formula, space group, case, method, remark, electron effective mass [m_0]
WCrO6, No. 35, shear strain of +5.4% between the [010] and [001] directions, DFT-PBE, doubtful, 1.05
ordered Zr0.25Ti0.75O2, No. 115, -, DFT (LDA), -, 0.59